Computed values

Formula & Symmetry & Functional & Result \\
\hline
Ga$_{2}$AlBN$_{4}$ & Pmm2 & rVV10 & volume 12.9 Å³ per atom \\
Hf$_{2}$ZrCN$_{2}$ & P$\bar{3}$m1 & r2SCAN & density of states within about 0.2 eV of the Fermi energy 0.260 states/eV per atom \\
Ta$_{3}$Sb$_{2}$ & R$\bar{3}$m & PBE & calculated E$_{g}$ 0.00 eV \\
CaCd$_{2}$Sb$_{2}$ & P$\bar{3}$m1 & PBE & lowest optical-branch frequency at the BZ center (negative for an imaginary mode) 45.20 cm⁻¹ \\